Simulation summary

rigid-ion Morse (force field) run on Sr3TiSnO7 (I4mm) finished: Voigt–Reuss–Hill shear modulus = 67.75 GPa, aggregate Young's modulus Y (VRH) = 172.9 GPa, elastic constant C11 = 225.6 GPa, elastic constant C12 = 76.02 GPa, elastic constant C13 = 83.27 GPa, elastic constant C33 = 220.9 GPa
HSEsol run on CsKCd2As2 (P3m1) finished: theoretical minimum direct band gap = 0.192 eV
HISS run on NbW₅Ta₆ (Immm, No. 71), (001) biaxial strain, ε = -1% finished: cell volume per atom = 16.8 Å^3/atom
r2SCAN+rVV10 run on SnZnGePAs (P1, No. 1) finished: cell volume per atom = 21.7 Å^3/atom
PBE0 run on CuS2C2O6F6 (P-1) finished: theoretical energy gap = 4.03 eV
HSE06 run on Sn₂TaTi₃ (P3̄m1, No. 164) finished: electronic DOS in a window of about ±0.2 eV centered on the Fermi energy = 0.468 states/eV per atom
SCAN+rVV10 run on AlBaSiF (P4/nmm, No. 129) finished: cell volume per atom = 21.5 Å^3/atom
HSE06 run on GeSiC (Ima2, No. 46), at a pressure of 3 GPa finished: electronic DOS in a window of about ±0.2 eV centered on the Fermi energy = 0.301 states/eV per atom